Simulation summary

| crystal | symmetry | case | functional | remark | result |
|---|---|---|---|---|---|
| K₂LiHgF₆ | Fm3̄m | - | DFT (PBEsol) | - | formation energy -2.2 eV per atom |
| Pd6ZnSi | I4/mmm | (100) surface, 4.0 Å film | DFT (PBEsol) | doubtful | density of states N(E) averaged over approximately E_F ± 0.2 eV 0.581 states/eV per atom |
| NiCu₃ (110) surface | P4/mmm | 3.5 Å film | DFT-LDA | doubtful: it includes the strain energy of another functional's geometry | surface energy per unit area 2.2 J m-2 |
| Y2H2BrI3 | P3m1 | neutral Y vacancy (site 1 of 2), 32-atom cell | TASK | doubtful: the moment doesn't fit the electron count, so bands are partly filled on this k-mesh | cell spin magnetic moment 2.535 μ_B; max. atomic spin moment m_s 0.204 μ_B |
| CN | Pnnm | - | DFT-LDA | doubtful: it includes the strain energy of another functional's geometry | formation energy 0.0 eV per atom |
| ordered Sn₀.₂₅Ge₀.₇₅S₀.₂₅Te₀.₇₅ | Pm | Sb-for-Te substitution (next to 6 Ge), 1 in 12 | DFT (r2SCAN) | - | lattice parameter along the a axis 4.525 Å; b-axis lattice constant 8.188 Å; length of lattice vector c 6.060 Å; mean distance between the dopant and its 6 nearest neighbours 2.999 Å; relative change in volume per atom -0.543 % |
| Mg14ZnGa | P-6m2 | neutral Mg vacancy (next to 10 Mg and 2 Zn), 48-atom cell, from the pure elements | DFT (r2SCAN) | doubtful | energy of formation 0.7 eV |
| D019 Ti3Sn | P63/mmc | Pb substituting for Sn, 1 in 6 | DFT (PBEsol) | - | density of states N(E) averaged over approximately E_F ± 0.4 eV 1.222 states/eV per atom |
| Hf₂SnS₄Se₂ | P3m1 | neutral Sn on the Hf site (next to 3 S and 3 Se), 36-atom cell, from the pure elements | HSE06+D3(BJ) | doubtful: it includes the strain energy of another functional's geometry | energy of formation 4.0 eV |
| Ba₅Ga₅Sn | P6̄m2 | Pb-for-Ga substitution (3-fold site), 1 in 20 | DFT (PBEsol) | - | density of states N(E) averaged over approximately E_F ± 0.4 eV 0.413 states/eV per atom |
| cubic zirconium nitride | - | C-for-N substitution, 1 in 16 | r2SCAN+rVV10 | - | density of states N(E) averaged over approximately E_F ± 0.4 eV 0.310 states/eV per atom |
| CuRh₂Sn₂ | Pmma | neutral Cu on the Rh site (11-fold site), 30-atom cell, from the pure elements | DFT (r2SCAN) | - | energy of formation 1.0 eV |
| Cr₃Si₄ (110) surface | I4/mmm | 6.4 Å film | hybrid DFT (HSE06) | - | E_vac − E_F 4.4 eV |
| CoCu4 | R-3m | (0001) surface, 10.3 Å film | DFT (r2SCAN) | - | density of states N(E) averaged over approximately E_F ± 0.2 eV 0.399 states/eV per atom; electron spin polarization in an energy window around E_F -24.82 %; max. atomic spin moment m_s 1.921 μ_B |
| SnTeS₄ | - | 2D sheet | rev-vdW-DF2 | - | electron affinity (EA) 5.4 eV |
| ZrMoSi (001) surface | Pnma | 4.1 Å film | PBEsol+DMFT | - | maximum PM-phase persistent d-shell moment 0.216 μ_B; maximum instantaneous local moment of a d shell 1.813 μ_B; ratio of the quasiparticle effective mass to the band mass 1.097 |